First-principles data

Zn2Pd3CdMg2 (Immm, no. 71) by vdW-DF3-opt1 -> density of electronic states g(E) within roughly 0.2 eV on either side of the Fermi level 0.280 states/eV per atom
GaMo2C (P-6m2, no. 187) by DFT-PBEsol -> intrinsic resistivity at 300 K 25.2 μΩ cm
Ti5Cu (Cmmm) by DFT-HSE06 -> ΔE_f 0.09 eV atom⁻¹
Ag3Pd2Mg (P6/mmm, no. 191) by PET-OMat-S (machine-learned potential) -> lowest optical phonon frequency at Γ (imaginary shown as negative) -51.04 1/cm
In3AuP2Se2 (P-4m2, no. 115) by DFT-r2SCAN -> cell volume per atom 26.7 Å^3/atom
In2BAs2Sb (Imm2) by DFT-PBEsol -> lowest optical phonon frequency at Γ (imaginary shown as negative) 48.81 1/cm
Pb2TlKBr6 (R3, no. 146), using the KTlSn2Br6 cell parameters by DFT-HSE06 -> avg. NN distance r_NN 3.072 Å, average Pb-site bond length (6 nearest neighbors) 3.070 Å
CuAl3As2Se2 (P-4m2) by DFT-r2SCAN -> elastic Debye temperature θ_D 351.9 K
Zr3MgN (Pmmm, no. 47), under 8 GPa pressure by DFT-r2SCAN -> density of electronic states g(E) within roughly 0.2 eV on either side of the Fermi level 0.530 states/eV per atom
LuSbO4 (C2/c, no. 15) by SevenNet-l3i5 (machine-learned potential) -> cell volume per atom 12.2 Å^3/atom
Z-phase TaCrN (P4/nmm), +1% biaxial strain in the (100) plane, other dimensions held by DFT-HSE06 -> density of electronic states g(E) within roughly 0.2 eV on either side of the Fermi level 0.274 states/eV per atom, elastic strain energy 5.108 meV atom⁻¹, mean in-plane normal stress in the tension-positive convention 7.253 GPa
inverse perovskite SnSr3O, under uniaxial strain of +1.6% in the [001] direction by MACE-MPA-0+D3(BJ) (machine-learned potential) -> cell volume per atom 26.8 Å^3/atom
In2MgSe4 (P-42m, no. 111) by DFT-PBEsol -> lowest optical phonon frequency at Γ (imaginary shown as negative) 52.04 1/cm
In6BP4As3 (R3m, no. 160) by DFT-HSE06 -> cell volume per atom 24.8 Å^3/atom
LiCu2VSe3S (Cm) by DFT-r2SCAN -> ΔE_f -0.80 eV atom⁻¹
ZnCd4S2Se3 (R3m), -1% biaxial strain in the (0001) plane by DFT-r2SCAN -> elastic strain energy 1.479 meV atom⁻¹, mean in-plane normal stress in the tension-positive convention -0.915 GPa
Al3PAs2 (P3m1), +1.6% biaxial strain in the (0001) plane by DD-r2SCANH -> calculated bandgap energy 2.25 eV
Al2AsSb (R3m, no. 160) by DFT-PBEsol (remark: without LO-TO splitting) -> highest-frequency Γ mode without LO–TO splitting 356 1/cm
Co2RuScC (P4/mmm, no. 123), (001) plane strained biaxially by +2% by PET-OMat-S (machine-learned potential) (remark: without LO-TO splitting) -> highest-frequency Γ mode without LO–TO splitting 583 1/cm
SbTeS (P-1, no. 2) by DFT-PBEsol -> unit-cell parameter a 4.096 Å, unit-cell parameter b 6.460 Å, lattice parameter c 7.363 Å, density 5.579 g/cm3, avg. NN distance r_NN 2.559 Å, mean separation ⟨d⟩ between sulfur and its 3 closest neighbors 2.671 Å
D022 Pd3V (I4/mmm, no. 139), applied [100]–[001] shear of +4.5% by DFT-r2SCAN -> density of electronic states g(E) within roughly 0.2 eV on either side of the Fermi level 0.819 states/eV per atom, average v_F 3.310 10⁵ m/s, spin polarisation near the Fermi level 41.83 %, largest local magnetic moment (spin contribution) 1.455 Bohr magnetons, elastic strain energy 10.48 meV atom⁻¹, tangential stress 5.132 GPa
zinc-blende CdSe (F-43m, no. 216), +2% (110) biaxial strain, out-of-plane dimension fixed by bond-order (force field) -> elastic strain energy 8.037 meV atom⁻¹, mean in-plane normal stress in the tension-positive convention 2.237 GPa
Pd2SrSiAs (I4mm, no. 107), using the SrPd2SiP cell parameters by DFT-HSE06 (remark: without LO-TO splitting) -> highest-frequency Γ mode without LO–TO splitting 359 1/cm
KLiMg2Bi2 (P4mm) by DFT (LDA) -> ΔE_f -0.45 eV atom⁻¹